Calculated properties

Calculations on Cl* on Si-terminated NbSi2(10-12) (1.0 × 10¹⁴ Cl atoms/cm², lowest-energy position) with rev-vdW-DF2 (remark: a host atom moved far off its site) yield a largest displacement of a host atom of 1.37 Å and a strain energy of the host lattice of 0.79 eV.
Calculations on the reaction O-H* + HfCl4 → O-HfCl3* + HCl (first ligand exchange) on hydroxylated m-HfO2(-111) slab carrying 2.3 terminal OH, 2.3 bridging OH and 2.3 H2O per square nanometre (periodic cell with a 1.31 nm² cross section) with HSE06-D3(BJ)//r2SCAN+rVV10 (remark: not checked against measurements) yield a reaction energy (from the separated reactants to the separated products, at the best site found) of -2.16 eV.
Calculations on Ir(acac)3(ads) → Ir(CH3C(O)CC(CH3)O)(acac)2(ads) + H(ads) on NH-precovered Ir(211) (5.5 NH/nm²) (1.82 nm² cell, acac: acetylacetonate) with optB88-vdW//rev-vdW-DF2 (remark: the same calculation in rev-vdW-DF2 missed its lab check on clean surfaces' barriers; the layer rearranges into a higher form than its reference, and a lower one may exist; the search may have missed a lower arrangement of the layer; any barrier to entering the layer is left out) yield an energy of the transition state relative to the gas-phase reactant of -0.48 eV.
Calculations on the gas-phase dissociation PtCpMe3 → PtCpMe2 + CH3 with PBE0-D3(BJ)//ωB97X-D3(BJ) (remark: not checked against measurements) yield a bond dissociation energy at 0 K of 2.17 eV.
With HSE06 ΔSCF on r2SCAN geometries, we obtain for substitutional Ta on the Ga site (TaGa) in CuAu-I ordered GaInAs2 [P-4m2, #115] (In and Ga in alternate (001) planes (the real alloy is mostly random), charge +2, atom: In with 4 As at 2.61 to 2.70 Å, 4.2 Å from the defect) (remark: such values missed their lab check, which had only other elements; one k-point can split like atoms by about 0.3 eV) a core-level In 3d binding-energy shift (relative to the perfect crystal) of 0.50 eV.
Calculations on the cleavage of the Si–Cl bond in the Si(SiH3)3–Cl cluster model of halogen-etched silicon by HF2⁻ in aqueous solution (1 M etchant, 2 more waters treated explicitly, associative channel) with ωB97M-V/SMD//B3LYP-D4 (remark: this method missed its lab check; rough, as its top isn't a saddle) yield a gas-phase electronic part of the Gibbs energy barrier at 25 °C of -104.3 kJ/mol, a continuum solvation part of the Gibbs energy barrier at 25 °C of 65.4 kJ/mol, a zero-point part of the Gibbs energy barrier at 25 °C of 8.1 kJ/mol, a thermal enthalpy part of the Gibbs energy barrier at 25 °C of 4.3 kJ/mol and an entropic (-TΔS) part of the Gibbs energy barrier at 25 °C of 42.0 kJ/mol.
Calculations on the aqueous cleavage of the Si-N bond of Si(OH)3-NHSiH3 (a cluster model of silicon nitride) by HF (2 further explicit waters, etchant at 1 mol/L, associative path) with DLPNO-CCSD(T)/CBS//B3LYP-D4 plus ωB97M-V/SMD solvation (remark: this method missed its lab check) yield a Gibbs energy of the reactant complex relative to the separated reactants (25 °C) of 26.9 kJ/mol, a Gibbs energy of the first transition state relative to the separated reactants (Si-F forms, 25 °C) of 65.6 kJ/mol, a Gibbs energy of the intermediate relative to the separated reactants (adduct, 25 °C) of -10.8 kJ/mol, a Gibbs energy of the second transition state relative to the separated reactants (Si-N breaks, 25 °C) of 2.9 kJ/mol and a Gibbs energy of the product complex relative to the separated reactants (25 °C) of -35.5 kJ/mol.
With r2SCAN meta-GGA, we obtain for an ordered alloy with scandium at a site fraction x = 1/4 on the gallium sublattice of GaN (gallium nitride) [P63mc, #186] (B4 (wurtzite) lattice, electrically neutral P3m1 cell of Ga3ScN4, layered ordering with all-Sc (0001) planes, [-12-10] shear deformation on (10-10), all other stresses held at zero) (remark: a metastable form, as the cell has a lower one with no load) a strain normal to the plane (at 1.4% shear strain) of 0.0 %, a strain normal to the plane (at 3.5% shear strain) of 0.1 %, a strain normal to the plane (at 7% shear strain) of 0.5 %, a strain normal to the plane (at 10.5% shear strain) of 0.9 %, a strain normal to the plane (at 14% shear strain) of 1.6 % and a strain normal to the plane (at 17.5% shear strain) of 2.3 %.
With RPBE//rev-vdW-DF2, we obtain for COOH adsorbed on Si-terminated ZrSi2(021) (axes c < a < b) (remark: the same calculation in rev-vdW-DF2 missed its lab check) a formation energy (against H2O(g), CH4(g) and H2(g)) of 1.69 eV.
With transition-state theory on HSE06-D3(BJ)//r2SCAN+rVV10 with a ωB97M-V cluster correction, we obtain for the etch step (*N)2(*NH)Si(CH3) + HCl(g) → (*N)2(*NH)SiCl + CH4(g) (HCl replacing CH3) on NH2/NH-terminated β-Si3N4(0001) (6.0 NH2/nm², 6.0 NH/nm²) (periodic slab with a lateral area of 1.50 nm²) (remark: r2SCAN+rVV10 missed its lab check on barriers; a higher saddle may lie on the way; the saddle may be that of another motion; this method's largest rise lies between other states) a log10 of the rate of crossing the barrier in s⁻¹ (from the gas at 1 Torr, per free site, 250 °C) of -7.2 and a log10 of the rate of crossing the barrier in s⁻¹ (from the gas at 1 Torr, per free site, 600 °C) of -2.7.
Calculations on Co on the Al site at the coincidence interface between RuAl(110) and O-terminated α-quartz SiO2(0001) (substituting on the most compressed Al site, one solute atom per 1.26 nm², matched at 10:6 surface cells, rotated by 0°, SiO2 strained by 1.1% and -1%) with r2SCAN meta-GGA (remark: not checked against measurements; an idealized interface, with no sites tried inside the SiO2; the partner has distorted; the host has moments that may be an artifact; the interface was relaxed in a higher electronic state) yield a segregation energy from a substitutional site in bulk RuAl (negative if bound) of 0.56 eV.
Calculations on the band of the symmetric Ru-C stretch of CH3 bonded to two Ru (one mode per cell) at the reacting site after the step AlMe3 → AlMe2* + Me* on adsorbate-free Ru(0001) (lateral cell size 1.0 nm²) with rev-vdW-DF2 (remark: the product may have lower forms) yield a mean length of the stretching bonds of 2.211 Å.
With r2SCAN+rVV10, we obtain for an α-In2Se3-type monolayer of GaInS2Se (S-Ga-Se-In-S from the bottom) (relaxed from a polar start, fourfold metal below and sixfold above) (remark: not checked against measurements; another form is lower than the polar one) a valence band maximum relative to the vacuum above (at 0.17 of the way from Γ to M) of -6.808 eV and a conduction band minimum relative to the vacuum above (at Γ) of -5.958 eV.
With r2SCAN-D4//ωB97X-D3(BJ), we obtain for the gas-phase protolysis Ru(CH2CHCH2)2(cod) + N2H4 → Ru(CH2CHCH2)(NH2NH)(cod) + CH3CHCH2 (cod: 1,5-cyclooctadiene) (remark: the same calculation in ωB97M-V missed its lab check on transition metals' reaction enthalpies) a reaction enthalpy at 298 K of 1.8 kJ/mol.
Calculations on Si on Hf's site near the interface of monoclinic HfO2(001) on amorphous SiO2 (3.9 Å into the monoclinic HfO2 from interface 1, at a site bonded to 7 O) with HSE06 hybrid DFT (remark: one site in one model; a metastable level; this method missed its lab check; includes rebonding) yield a vertical level above valence band of monoclinic HfO2 (charge -1 to 0) of 2.32 eV, a relaxation energy after the vertical transition (charge -1 to 0) of 2.67 eV and a mass-weighted displacement ΔQ between the charge states (0/-1) of 10.2 amu^½ Å.
With PBEsol on HSE06 geometries, we obtain for an Al–Al defect pair (AlSi–AlSi) in 4H-silicon carbide (4H polytype, charge 0, spin 1, on the quasi-cubic site of Si and the quasi-cubic site of Si, about Cs symmetry, nucleus: Si with 4 C at 1.86 to 1.89 Å, 3.57 Å from the atom with the most spin, mean of 2 alike) (remark: the ground state is unsure; probably depends on the cell's size; the isotropic part lacks core polarization) an isotropic ²⁹Si hyperfine coupling a of 4.63 MHz and an axial ²⁹Si hyperfine coupling b (A∥ = a + 2b) of -0.27 MHz.
With r2SCAN meta-GGA, we obtain for rutile GeO2 (P42/mnm) with W on 4.17% of the Ge sites (1.5×10²¹ cm⁻³) (periodic array of neutral dopants, at the undoped r2SCAN lattice, a competing form, site symmetry mmm) (remark: not checked against measurements) an energy relative to the preferred form with site symmetry mmm of 0.230 eV, a mean nearest-neighbor distance of W of 1.964 Å, a shortest nearest-neighbor distance of W of 1.948 Å, a longest nearest-neighbor distance of W of 1.972 Å and a displacement of W from the lattice site of 0.00 Å.
With LAK on r2SCAN geometries, we obtain for an O atom (bonded to 2 Ga and 1 Zn; 3.45 Å from the defect) at an O vacancy (charge +2; the missing O was bonded to 1 Ga and 3 Zn; nearest metals Zn at 2.3 Å, Zn at 2.4 Å, Zn at 2.7 Å, Ga at 3.0 Å and Ga at 3.5 Å) in a-GaZnO (Ga:Zn = 1:2) (remark: such values missed their lab check; a learned potential made the glass) a quadrupole coupling C_Q of ¹⁷O of 5.16 MHz.
Calculations on the etch step (*Si)(*SiH)2SiH + H2O2(g) → (*Si)(*SiH)2Si(OH) + H2O(g) (H2O2 replacing H) on Si(110) with a single hydrogen atom chemisorbed on each first-layer silicon atom (periodic slab with a lateral area of 1.25 nm²) with rev-vdW-DF2//r2SCAN+rVV10 (remark: not checked against measurements) yield an adsorption energy before reaction (negative if bound) of -0.19 eV and a reaction energy (from the separated reactants to the separated products) of -4.04 eV.
Calculations on the etch step (*O)3SiF + CH3F(g) → (*O)2SiF2 + *OCH3 (CH3F breaking the Si-O back bond) on amorphous SiO2 with 4.1 F per nm² (at the Si that starts bonded to F at 1.56, O at 1.61, O at 1.62 and O at 1.64 Å, whose 1.61 Å bond breaks, 1.45 nm² cell) with RPBE//r2SCAN+rVV10 (remark: r2SCAN+rVV10 missed its lab check on barriers; one patch of a glass that a learned potential made; one site of one small amorphous model; other bonds change too; the surface is metastable, as it has a lower form) yield an activation barrier (from the adsorbed state) of 2.74 eV, a transition-state energy (relative to the separated reactants) of 2.95 eV, a reverse barrier of 1.46 eV and an overall barrier (largest rise from any state to a later one) of 2.95 eV.
Calculations on interstitial Ge in cubic Sc2O3 [Ia-3] (in the lowest form on its migration path) with HSE06 hybrid DFT (remark: not checked against measurements) yield a lowest principal value of the elastic dipole (positive if it expands the crystal) (charge 0) of 16.0 eV, a middle principal value of the elastic dipole (positive if it expands the crystal) (charge 0) of 16.0 eV and a highest principal value of the elastic dipole (positive if it expands the crystal) (charge 0) of 22.0 eV.
Calculations on the band of the Al-F stretch of F bonded to two Al (mixed with the symmetric Al-F stretch of F bonded to two Al; motion of the slab's own bonds; 20 modes per cell) on fluorinated α-Al2O3(0001), with 15.3 bridging F per nm² (1.4 nm² cell) with DFT (PBEsol) (remark: such values missed their lab check in r2SCAN+rVV10) yield a harmonic wavenumber (intensity-weighted mean) of 636 cm-1.
Calculations on WZ Zn0.67Mg0.33O(0001) between Ti-terminated TiB2(0001) plates with no voltage across them (8-cation-plane film, minority cations ordered in zigzag chains, AlB2-prototype TiB2 strained to the film's in-plane lattice, single domain) with r2SCAN+rVV10 (remark: not checked against measurements; the electrode is strained by up to 7.3%; an interface reacted; carriers spilled into the film in r2SCAN+rVV10, so barriers and fields reflect a pinned band edge, not the interface) yield an out-of-plane zero-field polarization of the structure in the film's middle (counted from the layered hexagonal structure) of 87.3 μC/cm² and an electric displacement field in the film's middle of 90.8 μC/cm².
With DFT (PBEsol), we obtain for W_i migration in sinoite (disilicon dinitride oxide) (path: the lowest for long-range travel along one line, charge +2) (remark: a change of spin could lower the barrier; the supercell may bias an open shell's anisotropy; not checked against measurements) a lowest principal value of the saddle's elastic dipole less the ground state's orientation average (positive if it expands the crystal) of -0.1 eV, a middle principal value of the saddle's elastic dipole less the ground state's orientation average (positive if it expands the crystal) of 4.6 eV and a highest principal value of the saddle's elastic dipole less the ground state's orientation average (positive if it expands the crystal) of 10.7 eV.
Calculations on a single V adatom on Mo(110) with DFT (PBEsol) (remark: the same calculation in r2SCAN+rVV10 missed its lab check on barriers; functionals disagree on its spin) yield a hopping diffusion barrier in the easiest direction of 0.412 eV.
With HSE06 on r2SCAN+rVV10 geometries, we obtain for m-ZrO2 in P21/c with S replacing anions on 1.56% of anion sites (no applied stress or strain, modeled with a Zr32O63S cell) (remark: not checked against measurements) a calculated band gap (counting any defect levels) of 4.3 eV.
Calculations on Rh on Zr's site in HfZrO4 [P21] (an ordered alloy, in the growth that favours it most, with chemical potentials relative to the elements of -0.32 eV for Rh and -8.68 eV for Zr) with r2SCAN with HSE06 band edges (remark: not converged with the cell's size; not checked against measurements) yield a formation energy with Fermi level at valence band top (charge +3) of -0.59 eV.
With r2SCAN+rVV10, we obtain for a shorted metal-ferroelectric-metal structure of Pca2_1 HfO2(111) with Ru(0001) as top and bottom electrodes (10 cation planes thick, hcp Ru strained to fit the film, abrupt single-domain model, polarization counted from cubic fluorite, planes counted from the interface that the polarization points away from) (remark: not checked against measurements) a density of states at the Fermi level in cation plane 1 of 0.11 per eV per cation, a density of states at the Fermi level in cation plane 2 of 0.0054 per eV per cation, a density of states at the Fermi level in cation plane 3 of 0.00026 per eV per cation, a density of states at the Fermi level in cation plane 4 of 1.9e-05 per eV per cation, a density of states at the Fermi level in cation plane 5 of 8.7e-07 per eV per cation and a density of states at the Fermi level in cation plane 6 of 7.7e-07 per eV per cation.
Calculations on a Zn atom (bonded to 4 O at 1.95 to 2.02 Å) in a-GaZnO (Ga:Zn = 5:1) (defect-free, melt-quenched sample 6) with r2SCAN with semicore states (remark: such values missed their lab check; a learned potential made the glass) yield a quadrupole coupling C_Q of ⁶⁷Zn of -10.6 MHz.
Calculations on missing O atom near the interface of a SiO2 film on Si(001) (0.0 Å into the Si from interface 1, total charge 0, reaction: Si-Si + NH3 → Si-NH2 + H-Si) with HISS (remark: one path at one site in one model; the bonds that change differ from those named; may include a change elsewhere in the stack; not checked against measurements) yield a reaction energy (final less initial state) of 0.51 eV.
Calculations on the reaction Ti(CH3)(Cp)* → Ti(CH3)* + (Cp)* on Si/Ti-terminated C54-TiSi2(131) (axes a < b < c) with r2SCAN+rVV10//rev-vdW-DF2 (remark: the same calculation in rev-vdW-DF2 missed its lab check; the saddle has no imaginary mode on a rigid slab; the surface itself rearranges; the barrier may be too low, as DFT didn't follow the whole path; a much lower path may exist; DFT didn't follow the whole path) yield an activation barrier from the adsorbed reactant of 1.85 eV.
With harmonic transition-state theory on RPBE//rev-vdW-DF2, we obtain for the reaction MoF5* → MoF4* + F* on Si-terminated Mo3Si(110) precovered with 17.7 Si per nm² (1.35 nm² cell) (remark: the barrier may be too high, as the path starts above the reactants' lowest state; the surface itself rearranges; the search may have missed a lower arrangement of the layer; the barrier may be too low, as DFT didn't follow the whole path) a log10 of the reaction probability per collision from the gas (300 °C) of -2.9.